orthorhombic Ti₅SiSb₃ (space group Pnma) was studied in r2SCAN, where its shear modulus equals 56 GPa and its Young's modulus equals 143 GPa.
Ca4Ni3O10 (space group P21/c) was studied in r2SCAN, where its shear modulus equals 59 GPa and its Young's modulus equals 154 GPa.
Within r2SCAN+rVV10, rhombohedral Lu₂Ca₂O₅ (space group R3̄m) is found to have a shear modulus of 53 GPa and a Young's modulus of 139 GPa.
trigonal W₆Zn₁₀Mg₁₀ON₂₄Te (space group P3) was studied in r2SCAN, where its shear modulus equals 61 GPa and its Young's modulus equals 158 GPa.
rhombohedral Sr₃B₂O₆ (space group R3̄c) was studied in r2SCAN, where its shear modulus equals 20.2 GPa and its Young's modulus equals 55.9 GPa.
Within r2SCAN+rVV10, monoclinic CdF₂·H₂O (space group P2₁) is found to have a shear modulus of 20 GPa and a Young's modulus of 55 GPa.
Within r2SCAN+rVV10, monoclinic RbF·H₂O (space group Cm) is found to have a shear modulus of 8 GPa and a Young's modulus of 21 GPa.
Within r2SCAN, Zr4TiC5 (space group R-3m) is found to have a shear modulus of 170 GPa and a Young's modulus of 410 GPa.
Within r2SCAN+D4, 2H-VSe2 (space group P63/mmc) is found to have a shear modulus of 23 GPa and a Young's modulus of 57 GPa.
BeZn3 (space group P63/mmc) was studied in r2SCAN+rVV10, where its shear modulus equals 45 GPa and its Young's modulus equals 117 GPa.
Within r2SCAN, tetragonal HfK₂GeO₅ (space group P4/nmm) is found to have a shear modulus of 40 GPa and a Young's modulus of 103 GPa.
rhombohedral Rh₂Ni₁₃O₁₆ (space group R3̄m) was studied in r2SCAN+U, where its shear modulus equals 94 GPa and its Young's modulus equals 244 GPa.
Within r2SCAN, monoclinic Tl₃Au₅CuAs₄P₂ (space group P2₁/m) is found to have a shear modulus of 18 GPa and a Young's modulus of 48 GPa.
Within r2SCAN, cubic NiPSe (space group P2₁3) is found to have a shear modulus of 66 GPa and a Young's modulus of 168 GPa.
TaZnGa2 (space group Cmmm) was studied in r2SCAN, where its shear modulus equals 71 GPa and its Young's modulus equals 183 GPa.
Within r2SCAN, tetragonal GaNiPt₂ (space group P4/mmm) is found to have a shear modulus of 92 GPa and a Young's modulus of 243 GPa.
orthorhombic Zr₃Sr₅F₂₂ (space group P2₁2₁2) was studied in r2SCAN, where its shear modulus equals 35 GPa and its Young's modulus equals 92 GPa.
cubic ordered TaPtIn₀.₇₅Ga₀.₂₅ (space group P4̄3m) was studied in r2SCAN+rVV10, where its shear modulus equals 76 GPa and its Young's modulus equals 201 GPa.
NaScSnO4 (space group Pmc21) was studied in LDA, where its shear modulus equals 70 GPa and its Young's modulus equals 177 GPa.
hexagonal TaGaTe₂ (space group P6̄m2) was studied in r2SCAN, where its shear modulus equals 34 GPa and its Young's modulus equals 82 GPa.
Within r2SCAN, orthorhombic TaHf₂C₃ (space group Immm) is found to have a shear modulus of 218 GPa and a Young's modulus of 518 GPa.
cubic VAu₃Te₄ (space group P4̄3m) was studied in r2SCAN+rVV10, where its shear modulus equals 15 GPa and its Young's modulus equals 39 GPa.
MgHfTiRu3 (space group P3m1) was studied in r2SCAN, where its shear modulus equals 83 GPa and its Young's modulus equals 217 GPa.
Within r2SCAN, tetragonal BiYO (space group P4/nmm) is found to have a shear modulus of 28 GPa and a Young's modulus of 75 GPa.